Computed values

- O vacancy with 2 added H atoms near the amorphous SiO₂/amorphous InGaZnO₄ interface, 3.1 Å into the amorphous InGaZnO4 from interface 2: HISS (remark: one site in one model; not checked against measurements) binding energy (positive if bound) relative to 2 free H atoms (Fermi level at the CBM of amorphous InGaZnO4) 4.50 eV
- O vacancy with 2 added H atoms near the amorphous Al₂O₃/amorphous SiO₂ interface, 2.6 Å into the amorphous Al2O3 from interface 1: HISS (remark: one site in one model; the passivant doesn't stay bonded at the defect; not checked against measurements) binding energy (positive if bound) relative to 2 free H atoms (charge +1 before and after) 3.89 eV